r²SCAN+SOC gives Sb_Al in H-phase Ti2AlC (1/8 substitution) a density of states within about 0.4 eV of the Fermi level of 0.359 states/eV per atom.